## Ti4N2PSe (space group P-6m2)
HSE06 results
remark: doubtful: it includes the strain energy of another functional's geometry
ΔHf: -1.5 eV atom⁻¹

## rhombohedral indium gallium antimonide In₃Ga₄Sb₇ (space group No. 160)
PBEsol results
lowest zone-center optical phonon frequency (negative if imaginary): 22.17 cm⁻¹
isotropic average of the lattice thermal conductivity tensor at 300 K: 8.908 W/(m·K)
lattice contribution to the thermal conductivity normal to the c axis at 300 K: 9.672 W/(m·K)
κL,c(300 K): 7.381 W/(m·K)
average lattice thermal conductivity of the isotopically pure crystal at 300 K: 8.986 W/(m·K)

## tetragonal yttrium indium vanadium oxide YInV₂O₈ (space group No. 82)
TASK results
remark: doubtful
me*: 1.87 m0

## trigonal intermetallic SrGdAu₂Ga₂ (space group No. 164)
PBEsol results
lowest zone-center optical phonon frequency (negative if imaginary): 67.75 cm⁻¹

## monoclinic rubidium gallium chloride RbGaCl₃ (space group No. 12)
r2SCAN+D3(BJ)-ATM results
mean high-frequency relative permittivity: 2.523
directionally averaged long-wavelength refractive index: 1.588

## tetragonal Ga₅SbAs₄ (space group No. 82)
r2SCAN+SOC results
me*: 0.04 m0

## tetragonal calcium rhodium gallium germanide CaRh₂GaGe (space group No. 107)
optB86b-vdW results
ΔHf: -0.8 eV atom⁻¹

## triclinic calcium lead gallium oxide CaPb₃Ga₄O₁₀ (space group No. 1)
WC results
remark: doubtful: it includes the strain energy of another functional's geometry
ΔHf: -1.8 eV atom⁻¹

## rhombohedral tin germanide SnGe (space group No. 166), -1% biaxial strain parallel to (0001)
GAM results
DOS near EF (about ±0.2 eV): 0.191 states/eV per atom
mean Fermi velocity ⟨vF⟩: 5.009 10⁵ m/s
strain energy Es: 1.580 meV/atom
mean in-plane normal stress in the tension-positive convention: -0.817 GPa

## trigonal Mg₃Zn₃S₄Te₂ (space group No. 156)
r²SCAN results
me*: 0.21 m0

## K2GeH6 (space group P-3m1)
PBEsol results
Debye characteristic temperature from elastic data: 356.8 K

## monoclinic In₃GaN₂As₂ (space group No. 8)
LDA results
volume per atom: 19 A^3/atom

## orthorhombic francium lithium thallium chloride Fr₂LiTl₃Cl₆ (space group No. 38)
r²SCAN results
ΔHf: -1.6 eV atom⁻¹

## tetragonal intermetallic NiAu₂Zn (space group No. 123)
r²SCAN results
a-axis lattice constant: 3.959 Å
lattice constant c: 3.740 Å
mass density: 14.67 g/cm³
mean NN distance: 2.723 Å

## orthorhombic calcium yttrium carbide CaYC₄ (space group No. 65)
r2SCAN+D3(BJ) results
DOS near EF (about ±0.2 eV): 0.146 states/eV per atom

## tetragonal CuTl₂PS₂ (space group No. 119)
WC results
remark: without LO-TO splitting
top zone-centre optical mode: 286 cm⁻¹

## CdAl4As4S (space group R3m), -0.5% biaxial strain in the (10-10) plane
PBEsol results
relative change in the (10-10) interplanar spacing: 0.378 %

## tetragonal Cs₆Au₄BrCl (space group No. 139)
r²SCAN results
remark: without LO-TO splitting
top zone-centre optical mode: 104 cm⁻¹

## monoclinic intermetallic MgAgInSn (space group No. 8)
PBEsol results
computed bandgap energy: 0.0 eV

## hexagonal BP (boron phosphide) (space group No. 187)
r²SCAN results
computed bandgap energy: 0.0 eV
experimental value: BP (adamantine, F-43m): band gap 2.0 eV (300 K)

## rhombohedral calcium cadmium zinc selenide CaCd₂Zn₂Se₅ (space group No. 160)
r²SCAN results
remark: without LO-TO splitting
top zone-centre optical mode: 269 cm⁻¹

## tetragonal intermetallic ZrIn₂Ga (space group No. 139)
HSE06 results
DOS near EF (about ±0.2 eV): 0.258 states/eV per atom
mean Fermi velocity ⟨vF⟩: 8.435 10⁵ m/s

## cubic rubidium tungsten sulfide Rb₃WS₄ (space group No. 217)
HSE06 results
DOS near EF (about ±0.4 eV): 0.526 states/eV per atom
c11: 37.61 GPa
c12: 3.39 GPa
c44: -3.67 GPa
highest zone-center phonon frequency of the computed cell: 438.4 cm⁻¹

## trigonal zirconium oxide Zr₂O (space group No. 164)
PBEsol results
lowest zone-center optical phonon frequency (negative if imaginary): 107.2 cm⁻¹